{"formula": "pair of neutral Br and Ru atoms in vacuum", "case": "lowest electronic state found, positive if the Ru end is positive", "xc": "scalar-relativistic r²SCAN", "dipole moment (1.3 Å apart) [D]": -0.22, "dipole moment (1.4 Å apart) [D]": 0.08, "dipole moment (1.5 Å apart) [D]": 0.90, "dipole moment (1.6 Å apart) [D]": 1.10, "dipole moment (1.8 Å apart) [D]": 1.62, "dipole moment (2 Å apart) [D]": 2.40}
{"formula": "an isolated pair of neutral He and Pd atoms", "case": "lowest electronic state found, positive if the Pd end is positive", "xc": "scalar-relativistic r²SCAN", "dipole moment (0.3 Å apart) [D]": 1.24, "dipole moment (0.35 Å apart) [D]": 1.39, "dipole moment (0.4 Å apart) [D]": 1.53, "dipole moment (0.45 Å apart) [D]": 1.65, "dipole moment (0.5 Å apart) [D]": 1.76, "dipole moment (0.6 Å apart) [D]": 1.91}
{"formula": "gaseous Co(CO)3(NO)", "xc": "PBE0-D3(BJ)", "dipole moment [D]": 0.16, "HOMO energy [eV]": -7.12, "calculated HOMO-LUMO gap [eV]": 5.08, "zero-point energy [kJ/mol]": 85.8, "standard entropy at 298 K [J/(mol K)]": 400}
{"formula": "gaseous Zr(NCO)4", "case": "name: tetrakis(isocyanato)zirconium", "xc": "ωB97M-V without VV10//ωB97X-D3(BJ)", "dipole moment [D]": 0.03}
{"formula": "an isolated pair of neutral Na and Ir atoms", "case": "lowest electronic state found, positive if the Ir end is positive", "xc": "scalar-relativistic r²SCAN", "dipole moment (0.6 Å apart) [D]": 1.70, "dipole moment (0.7 Å apart) [D]": -1.45, "dipole moment (0.8 Å apart) [D]": -1.07, "dipole moment (0.9 Å apart) [D]": -3.98, "dipole moment (1 Å apart) [D]": -5.03, "dipole moment (1.1 Å apart) [D]": -4.22}
{"formula": "gaseous HfF4", "xc": "PBE0-D3(BJ)", "dipole moment [D]": 0.01, "HOMO energy [eV]": -12.18, "calculated HOMO-LUMO gap [eV]": 11.22, "zero-point energy [kJ/mol]": 21.0, "standard entropy at 298 K [J/(mol K)]": 327}
{"formula": "gaseous RuH(OSiH2OSiH2OH)(C2H5)Cp(CO)", "xc": "ωB97X-D3(BJ)", "remark": "a species has a lower, rearranged form", "dipole moment [D]": 6.27}
{"formula": "gaseous Mo(NtBu)2I2", "xc": "PBE0-D3(BJ)", "dipole moment [D]": 4.69, "HOMO energy [eV]": -6.98, "calculated HOMO-LUMO gap [eV]": 4.40, "zero-point energy [kJ/mol]": 669.8, "standard entropy at 298 K [J/(mol K)]": 596, "harmonic wavenumber of the strongest infrared band [cm-1]": 1265}
{"formula": "gaseous TiFCl", "case": "name: chlorofluorotitanium", "xc": "ωB97M-V without VV10//ωB97X-D3(BJ)", "dipole moment [D]": 2.24}
{"formula": "gaseous ZrFCl", "case": "name: chlorofluorozirconium", "xc": "ωB97M-V without VV10//ωB97X-D3(BJ)", "dipole moment [D]": 2.14}
{"formula": "pair of neutral Ne and Sr atoms in vacuum", "case": "lowest electronic state found, positive if the Sr end is positive", "xc": "scalar-relativistic r²SCAN", "dipole moment (0.5 Å apart) [D]": 3.37, "dipole moment (0.6 Å apart) [D]": 2.10, "dipole moment (0.7 Å apart) [D]": 1.04, "dipole moment (0.8 Å apart) [D]": 1.15, "dipole moment (0.9 Å apart) [D]": 0.42, "dipole moment (1 Å apart) [D]": -0.14}
{"formula": "gaseous ZnMe2(NCMe)", "case": "name: (acetonitrile)dimethylzinc", "xc": "ωB97M-V without VV10//ωB97X-D3(BJ)", "dipole moment [D]": 6.15}